DFT results

DFT (r2SCAN) predicts that interstitial H near the interface of HfO2/SiO2 on Si(110) (2.7 Å into the amorphous SiO2 from interface 3, the second interface of SiO2 with HfO2, bonded to 1 O at charge +1, bonded to 2 Hf at charge -1) (remark: one site in one model; its depth differs with its charge; the same calculation in HSE06 missed its lab check) has an effective electron correlation energy, U_eff, of the defect in charge state 0 of -4.88 eV.
HISS gives amorphous InGaZnO$_{4}$ (quenching rate = 3 K/ps) with one O atom replaced by N (O site with d(O–Zn) = 1.97 Å and d(O–In) = 2.10, 2.27, 2.45 Å in the defect-free cell) (remark: a learned potential made the glass; not checked against measurements, and a related check on crystals missed; a single hole may be bound too weakly; one site in one model) an effective U parameter (correlation energy) of 0.47 eV.
DFT (r2SCAN) predicts that self-trapped holes (peroxide, charge state +2) in amorphous In-Zn-O (In:Zn = 1:1) (located within a few Å of an O atom contributing to the VBM, whose bonds were originally 1.90 and 1.92 Å to Zn and 2.13 Å to In) (remark: a learned potential made the glass; not checked against measurements, and a related check on crystals missed; a single hole may be bound too weakly; one site in one model; includes a lasting rearrangement of the glass; the holes would rather be in the valence band) has an effective U parameter (correlation energy) of 0.21 eV.
HISS gives O at an interstitial site in a-In$_{2}$O$_{3}$ (at the position where it settles into a peroxide moiety at charge 0, one O bridging In atoms at 2.13 and 2.21 Å, the other bridging In atoms at 2.18 and 2.28 Å) (remark: a learned potential made the glass; not checked against measurements, and a related check on crystals missed; a single hole may be bound too weakly; one site in one model) an effective U parameter (correlation energy) of -1.00 eV.
TASK predicts that a C dangling bond (backed by three Si) near the interface of SiO2 on 4H-SiC(1-100) (0.4 Å into the 4H-SiC from interface 1) (remark: one site in one model; the same calculation in HSE06 failed its lab check) has an effective electron correlation energy, U_eff, of the defect in charge state 0 of 1.91 eV.
HISS predicts that interstitial O in non-crystalline Ga-Zn oxide of metal ratio Ga:Zn = 1:5 (site optimized at q = 0 to a peroxide unit, with Zn neighbors 2.01, 2.05 and 2.08 Å from one O and 2.00 and 2.14 Å from the other) (remark: a learned potential made the glass; not checked against measurements, and a related check on crystals missed; a single hole may be bound too weakly; one site in one model; includes a lasting rearrangement of the glass; a lower form of another sort isn't counted) has an effective U parameter (correlation energy) of -1.65 eV.
DFT (r2SCAN) predicts that interstitial H near the interface of amorphous HfO2 on amorphous SiO2 (0.7 Å into the amorphous SiO2 from interface 2, bonded to 1 O at charge +1, bonded to 1 Hf at charge -1) (remark: one site in one model; the H stays a proton, with its electrons on the stack's own atoms; its depth differs with its charge; the same calculation in HSE06 missed its lab check) has an effective electron correlation energy, U_eff, of the defect in charge state 0 of -2.99 eV.
HISS predicts that interstitial O in non-crystalline In-Zn oxide of metal ratio In:Zn = 2:1 (at a site where it rests at charge 0 as a peroxide ion, with O bonded to In at 2.21 Å, In at 2.27 Å, In at 2.27 Å, and O bonded to In at 2.09 Å, In at 2.36 Å, In at 2.64 Å) (remark: a learned potential made the glass; not checked against measurements, and a related check on crystals missed; a single hole may be bound too weakly; one site in one model) has an effective U parameter (correlation energy) of -1.04 eV.